DFT results

harmonic transition-state theory on rev-vdW-DF2 gives the reaction Zr(cyclo[C(CH2)CHCHCHCH])(MeCp)* → Zr(MeCp)* + cyclo[C(CH2)CHCHCHCH]* on Al-terminated D023-ZrAl3(110) (remark: this method missed its lab check on barriers; only an estimate, as no saddle converged) a log10(kf/s⁻¹) at 200 °C of 5.1, a log10(kf/s⁻¹) at 300 °C of 6.6, a log10(kf/s⁻¹) at 400 °C of 7.6 and a log10(k_rev/s⁻¹) at 300 °C, per site at unit coverages of 0.4.